Task: estimate the PET-MAD-S 1.6 (machine-learned potential) result for neutral krypton in an interstitial position (Kr_i) in tetragonal Au3Ag12In [P4/mmm] (32-atom cell, μi = μi(pure element)).
Answer: defect formation energy 7.01 eV

Q: What does r²SCAN+rVV10 give for tetragonal CoInSn [P4/mbm]?
A: The volume is 18.2 Å³/atom.